DFT results

Q: What does ωB97M-V//ωB97X-D3(BJ) give for the gas-phase dissociative ionization e⁻ + SrCp2 → SrCp + Cp⁺ + 2 e⁻ (remark: not checked against measurements)?
A: The E_th (thermochemical, 0 K) is 12.22 eV.

Q: What does PBE0-D3(BJ)//ωB97X-D3(BJ) give for the gas-phase ion-pair formation e⁻ + Co(CO)2(NO)(CNMe) → Co(CO)2(NO)⁺ + CNMe⁻ (as loosely held pieces) + e⁻ (CNMe: methyl isocyanide) (remark: not checked against measurements)?
A: The E_th (thermochemical, 0 K) is 9.49 eV.

Task: estimate the ωB97M-V//ωB97X-D3(BJ) result for the gas-phase dissociative ionization e⁻ + BMe2(PH3) → BMe2 + PH3⁺ + 2 e⁻ (remark: not checked against measurements).
Answer: E_th (thermochemical, 0 K) 10.71 eV

Task: estimate the r2SCAN-D4//ωB97X-D3(BJ) result for the gas-phase dissociative ionization e⁻ + LaCl → La⁺ + Cl + 2 e⁻ (remark: not checked against measurements; a ground state's spin is unsure; an atom's spin-orbit lowering may be too small).
Answer: E_th (thermochemical, 0 K) 10.64 eV